Simulation summary

r²SCAN run on YCoRh2C (space group No. 123) finished: real part of the dielectric function at 633 nm = 6.0, imaginary permittivity ε″ at 633 nm = 21
r2SCAN + SOC run on TiTaMn2 (space group Fm-3m) finished: spin-only saturation magnetization μ₀M_s = 0.13 T